DFT results

Task: estimate the WC result for cobalt nickel platinum silicide (CoNiPtSi₆) (Imm2) (remark: doubtful: it includes the strain energy of another functional's geometry).
Answer: energy of mixing from CoNi2Si6 and CoPt2Si6 in the Immm structure 12.18 meV/atom